Calculated properties

1. clean W(110) surface, reaction AlMe2(OiPr) → AlC4H10O* + CH3* (AlMe2(OiPr) = isopropoxodimethylaluminium) at a full inhibitor layer of aniline (bound by aniline → C6H6N* + ½ H2; 2.0 per nm²), less one molecule per cell,, 1.48 nm² surface unit cell, gas-phase pressure of 10 Pa: transition-state theory on optB88-vdW//r2SCAN+rVV10 (remark: not checked against measurements; from a constrained structure, not a true saddle; the product can fall back, so it assumes a further step that takes 1 s; with estimated vibrations) log10 of the net rate per site in s⁻¹, ignoring competing reactions (150 °C) 3.9, log10 of the net rate per site in s⁻¹, ignoring competing reactions (250 °C) 3.3, log10 of the net rate per site in s⁻¹, ignoring competing reactions (350 °C) 2.8
2. amorphous Al₂O₃ with 7.2 OH/nm², reaction SiCl4 → SiCl3* + Cl*, 1.11 nm² surface unit cell, gas-phase pressure of 10 Pa: transition-state theory on r2SCAN+rVV10 (remark: this method missed its lab check on sticking probabilities; a higher saddle may lie on the way; a product has no bond to the surface, and might desorb; includes a surface proton's move; one patch of a glass that a learned potential made; other bonds change too; the product can fall back, so it assumes a further step that takes 1 s; the slab has a lower form; with estimated vibrations) log10 of the net rate per site in s⁻¹, ignoring competing reactions (150 °C) 0.2, log10 of the net rate per site in s⁻¹, ignoring competing reactions (250 °C) -2.4, log10 of the net rate per site in s⁻¹, ignoring competing reactions (350 °C) -4.2, log10 of the net rate per site in s⁻¹, ignoring competing reactions (450 °C) -5.4
3. amorphous HfO₂ with 6.7 OH/nm², reaction O-[C5H13O2Si]* + MoO2Cl2 → O-MoOCl2(O[C5H13O2Si])* at a full inhibitor layer of trimethoxy(propyl)silane (bound by Si(nPr)(OMe)3 + H* → SiC5H13O2* + CH4O; 2.5 per nm²), 1.19 nm² surface unit cell, gas-phase pressure of 10 Pa: transition-state theory on HSE06-D3(BJ)//r2SCAN+rVV10 (remark: not checked against measurements; an unconfirmed saddle; one patch of a glass that a learned potential made; the product can fall back, so it assumes a further step that takes 1 s; with estimated vibrations) log10 of the net rate per site in s⁻¹, ignoring competing reactions (250 °C) -10.6, log10 of the net rate per site in s⁻¹, ignoring competing reactions (400 °C) -11.3, log10 of the net rate per site in s⁻¹, ignoring competing reactions (550 °C) -11.7
4. clean (100)-oriented TiN surface, reaction Hf(NMe2)4 → C8H23HfN4* + H* (by C-H scission, on the surface's metal atoms; Hf(NMe2)4 = tetrakis(dimethylamido)hafnium) at a full inhibitor layer of pyridine (bound by pyridine → C5H4N* + ½ H2; 4.5 per nm²), less one molecule per cell,, 1.78 nm² surface unit cell, gas-phase pressure of 10 Pa: transition-state theory on rev-vdW-DF2//r2SCAN+rVV10 (remark: not checked against measurements; a higher saddle may lie on the way; assumes that the H is carried off; its electronic state is in doubt; with estimated vibrations) log10 of the net rate per site in s⁻¹, ignoring competing reactions (150 °C) -29.7, log10 of the net rate per site in s⁻¹, ignoring competing reactions (250 °C) -25.5, log10 of the net rate per site in s⁻¹, ignoring competing reactions (350 °C) -22.6
5. Si(100)-(2×1), with one H on each dimer atom, reaction PCl3 → PCl2* + Cl*, 1.18 nm² cell, gas at 10 Pa: transition-state theory on HSE06-D3(BJ)//r2SCAN+rVV10 (remark: r2SCAN+rVV10 missed its lab check on sticking probabilities; with estimated vibrations) log10 of the net rate per site in s⁻¹, ignoring competing reactions (150 °C) -12.9, log10 of the net rate per site in s⁻¹, ignoring competing reactions (250 °C) -10.5, log10 of the net rate per site in s⁻¹, ignoring competing reactions (350 °C) -8.8, log10 of the net rate per site in s⁻¹, ignoring competing reactions (450 °C) -7.6
6. clean Cu(111) surface, reaction C4H9S* → C4H9* + S* at a full inhibitor layer of butanethiol (bound by BuSH → C4H9S* + ½ H2; 6.1 per nm²), lateral cell area: 1.48 nm²: transition-state theory on rev-vdW-DF2//r2SCAN+rVV10 (remark: r2SCAN+rVV10 missed its lab check on layers' densities and losses; the product can fall back, so it assumes a further step that takes 1 s; the products may lie far above their lowest places) log10 of the net rate per site in s⁻¹, ignoring competing reactions (150 °C) -15.4, log10 of the net rate per site in s⁻¹, ignoring competing reactions (250 °C) -12.4, log10 of the net rate per site in s⁻¹, ignoring competing reactions (350 °C) -10.4, log10 of the net rate per site in s⁻¹, ignoring competing reactions (450 °C) -9.0
7. amorphous Si₃N₄ with surface densities of 4.3 NH₂ and 4.3 NH per nm², reaction [C5H7O2]* + MoO2Cl2 → Cl* + [C5H7O2]MoO2Cl at a full inhibitor layer of acetylacetone (enol) (bound by Hacac + NH2* → C5H7O2* + NH3; 3.4 per nm²), less one molecule per cell,, 1.16 nm² surface unit cell, gas-phase pressure of 10 Pa: transition-state theory on r2SCAN+rVV10 (remark: not checked against measurements; its edge-sharing tetrahedra may be unusually reactive; one patch of a glass that a learned potential made; the slab has a lower form; with estimated vibrations) log10 of the net rate per site in s⁻¹, ignoring competing reactions (250 °C) -17.8, log10 of the net rate per site in s⁻¹, ignoring competing reactions (400 °C) -14.2, log10 of the net rate per site in s⁻¹, ignoring competing reactions (550 °C) -11.8
8. amorphous Ta₂O₅ with 4.7 OH/nm², reaction HfCp2Cl2 → Hf(C5H5)2Cl* + Cl* (HfCp2Cl2 = dichlorobis(cyclopentadienyl)hafnium), 1.27 nm² surface unit cell, gas-phase pressure of 10 Pa: transition-state theory on r2SCAN+rVV10 (remark: this method missed its lab check on sticking probabilities; one patch of a glass that a learned potential made; the product can fall back, so it assumes a further step that takes 1 s; the slab has a lower form) log10 of the net rate per site in s⁻¹, ignoring competing reactions (150 °C) -1.8, log10 of the net rate per site in s⁻¹, ignoring competing reactions (250 °C) -2.6, log10 of the net rate per site in s⁻¹, ignoring competing reactions (350 °C) -4.5, log10 of the net rate per site in s⁻¹, ignoring competing reactions (450 °C) -5.9
9. hydroxylated m-ZrO₂(-111) surface (4.5 bridging OH/nm²), reaction O-H* + MoOCl4 → O-MoOCl3* + HCl, 1.33 nm² surface unit cell, gas-phase pressure of 10 Pa: transition-state theory on optB88-vdW//r2SCAN+rVV10 (remark: r2SCAN+rVV10 missed its lab check on sticking probabilities; a lower path may exist; includes a rearrangement of the surface; the adsorbed product is no minimum) log10 of the net rate per site in s⁻¹, ignoring competing reactions (150 °C) 4.2, log10 of the net rate per site in s⁻¹, ignoring competing reactions (250 °C) 4.2, log10 of the net rate per site in s⁻¹, ignoring competing reactions (350 °C) 4.1, log10 of the net rate per site in s⁻¹, ignoring competing reactions (450 °C) 4.1
10. amorphous TiO2 with 4.1 OH per nm², reaction O-[C4H12NSi]* + Hf(NMe2)4 → O-Hf(NMe2)3* + [C4H12NSi]NMe2* (Hf(NMe2)4 = tetrakis(dimethylamido)hafnium) at a full inhibitor layer of bis(dimethylamino)dimethylsilane (bound by SiMe2(NMe2)2 + H* → SiC4H12N* + C2H7N; 2.0 per nm²), 1.46 nm² cell, gas at 10 Pa: transition-state theory on r2SCAN+rVV10 (remark: not checked against measurements; from a constrained structure, not a true saddle; one patch of a glass that a learned potential made; the product can fall back, so it assumes a further step that takes 1 s; the true top may be higher; with estimated vibrations) log10 of the net rate per site in s⁻¹, ignoring competing reactions (150 °C) -9.8, log10 of the net rate per site in s⁻¹, ignoring competing reactions (250 °C) -11.6, log10 of the net rate per site in s⁻¹, ignoring competing reactions (350 °C) -12.8
11. amorphous SiO2 with 4.1 OH per nm², reaction Al(iBu)3 → AlC8H18* + C4H9* (Al(iBu)3 = triisobutylaluminium), 1.45 nm² cell, gas at 10 Pa: transition-state theory on r2SCAN+rVV10 (remark: this method missed its lab check on sticking probabilities; one patch of a glass that a learned potential made; the product can fall back, so it assumes a further step that takes 1 s; the slab has a lower form; with estimated vibrations) log10 of the net rate per site in s⁻¹, ignoring competing reactions (150 °C) -2.6, log10 of the net rate per site in s⁻¹, ignoring competing reactions (250 °C) -1.5, log10 of the net rate per site in s⁻¹, ignoring competing reactions (350 °C) -1.9, log10 of the net rate per site in s⁻¹, ignoring competing reactions (450 °C) -2.9
12. bare cubic TaN(100), distorted, reaction Mo(CO)6 → Mo(CO)5* + CO*, 1.54 nm² surface unit cell, gas-phase pressure of 10 Pa: transition-state theory on rev-vdW-DF2//r2SCAN+rVV10 (remark: this method missed its lab check on sticking probabilities; a structure isn't fully relaxed; its electronic state is in doubt; the ideal slab's distortion is peculiar to this cell; the product can fall back, so it assumes a further step that takes 1 s; the saddle may be that of another motion) log10 of the net rate per site in s⁻¹, ignoring competing reactions (150 °C) -4.5, log10 of the net rate per site in s⁻¹, ignoring competing reactions (250 °C) -3.5, log10 of the net rate per site in s⁻¹, ignoring competing reactions (350 °C) -2.7, log10 of the net rate per site in s⁻¹, ignoring competing reactions (450 °C) -2.2
13. amorphous MoO3 with 4.1 OH per nm² (a model of molybdenum's native oxide), reaction O-H* + MoCl5 → O-MoCl4* + HCl at a full inhibitor layer of 3-hexyne (bound by hexyne + H* → C6H11*; 2.7 per nm²), 1.46 nm² cell, gas at 10 Pa: transition-state theory on optB88-vdW//r2SCAN+rVV10 (remark: not checked against measurements; a higher saddle may lie on the way; from a constrained structure, not a true saddle; one patch of a glass that a learned potential made; the products lie above the transition state; the separated products may be too high; with estimated vibrations) log10 of the net rate per site in s⁻¹, ignoring competing reactions (250 °C) 0.6, log10 of the net rate per site in s⁻¹, ignoring competing reactions (400 °C) 0.4, log10 of the net rate per site in s⁻¹, ignoring competing reactions (550 °C) 0.3
14. clean Mo(110) surface, reaction [C6H17N2Si]* + Mo(C6H6)2 → [C6H17N2Si]Mo(C6H6)* + C6H6 at a full inhibitor layer of bis(dimethylamino)dimethylsilane (bound by SiMe2(NMe2)2 → SiC6H17N2* + ½ H2; 2.0 per nm²), 1.54 nm² surface unit cell, gas-phase pressure of 10 Pa: transition-state theory on optB88-vdW//r2SCAN+rVV10 (remark: not checked against measurements; a spectator ligand has slipped on or left its metal; a structure isn't fully relaxed; from a constrained structure, not a true saddle; with estimated vibrations) log10 of the net rate per site in s⁻¹, ignoring competing reactions (150 °C) -22.9, log10 of the net rate per site in s⁻¹, ignoring competing reactions (250 °C) -18.0, log10 of the net rate per site in s⁻¹, ignoring competing reactions (350 °C) -14.6
15. Co native oxide surface model: wurtzite CoO(0001), 5.7 OH/nm², all bridging, reaction Ru(EtCp)2 → C14H17Ru* + H* (by C-H scission, and then H2O leaves to the gas; Ru(EtCp)2 = bis(ethylcyclopentadienyl)ruthenium) at a full inhibitor layer of acetic acid (bound by AcOH + OH* → C2H3O2* + H2O; 5.7 per nm²), less one molecule per cell,, 1.40 nm² surface unit cell, gas-phase pressure of 10 Pa: transition-state theory on HSE06-D3(BJ)//r2SCAN+rVV10 (remark: not checked against measurements; with estimated vibrations) log10 of the net rate per site in s⁻¹, ignoring competing reactions (150 °C) -21.1, log10 of the net rate per site in s⁻¹, ignoring competing reactions (250 °C) -16.6, log10 of the net rate per site in s⁻¹, ignoring competing reactions (350 °C) -13.4
16. bare Co(0001), reaction Ru(EtCp)2 → Ru(EtCp)* + EtCp* (Ru(EtCp)2 = bis(ethylcyclopentadienyl)ruthenium) at a full inhibitor layer of acetic acid (bound by AcOH → C2H3O2* + ½ H2; 6.8 per nm²), 1.47 nm² cell, gas at 10 Pa: transition-state theory on r2SCAN+rVV10 (remark: not checked against measurements; a structure isn't fully relaxed; a surface atom is drawn up, over an unknown barrier; from a constrained structure, not a true saddle; the final products' energy is unknown; with estimated vibrations) log10 of the net rate per site in s⁻¹, ignoring competing reactions (150 °C) -58.6, log10 of the net rate per site in s⁻¹, ignoring competing reactions (250 °C) -47.7, log10 of the net rate per site in s⁻¹, ignoring competing reactions (350 °C) -40.2
17. Cu₂O(100) with a bridging OH density of 5.6 nm⁻², as a model of the native oxide on Cu, reaction Ru(EtCp)2 → C14H17Ru* + H* (by C-H scission, and then H2O leaves to the gas; Ru(EtCp)2 = bis(ethylcyclopentadienyl)ruthenium) at a full inhibitor layer of bis(dimethylamino)dimethylsilane (bound by SiMe2(NMe2)2 + H* → SiC4H12N* + C2H7N; 1.4 per nm²), 1.43 nm² surface unit cell, gas-phase pressure of 10 Pa: transition-state theory on HSE06-D3(BJ)//r2SCAN+rVV10 (remark: not checked against measurements; with estimated vibrations) log10 of the net rate per site in s⁻¹, ignoring competing reactions (150 °C) -11.7, log10 of the net rate per site in s⁻¹, ignoring competing reactions (250 °C) -9.0, log10 of the net rate per site in s⁻¹, ignoring competing reactions (350 °C) -7.3
18. clean Ru(0001) surface, reaction Hf(OtBu)4 → C16H35HfO4* + H* (by C-H scission; Hf(OtBu)4 = tetrakis(tert-butoxo)hafnium) at a full inhibitor layer of bis(dimethylamino)dimethylsilane (bound by SiMe2(NMe2)2 → SiC6H17N2* + ½ H2; 1.9 per nm²), less one molecule per cell,, 1.57 nm² surface unit cell, gas-phase pressure of 10 Pa: transition-state theory on r2SCAN+rVV10 (remark: not checked against measurements; assumes that the H is carried off; with estimated vibrations) log10 of the net rate per site in s⁻¹, ignoring competing reactions (150 °C) 3.8, log10 of the net rate per site in s⁻¹, ignoring competing reactions (250 °C) 2.3, log10 of the net rate per site in s⁻¹, ignoring competing reactions (350 °C) 1.0
19. clean C54-TiSi₂(001), reaction pyridine → C5H4N* + H* (by C-H scission), 1.57 nm² surface unit cell, gas-phase pressure of 10 Pa: transition-state theory on optB88-vdW//r2SCAN+rVV10 (remark: r2SCAN+rVV10 missed its lab check on sticking probabilities; assumes that the H is carried off; other bonds change too; the slab has a lower form) log10 of the net rate per site in s⁻¹, ignoring competing reactions (150 °C) 4.5, log10 of the net rate per site in s⁻¹, ignoring competing reactions (250 °C) 4.4, log10 of the net rate per site in s⁻¹, ignoring competing reactions (350 °C) 4.4, log10 of the net rate per site in s⁻¹, ignoring competing reactions (450 °C) 4.3